{"formula": "monoclinic PtTaTe₄", "sg": "C2/m", "xc": "PBE+D3(BJ)", "mean distance from the Te site to its 3 nearest neighbours [Å]": 2.752}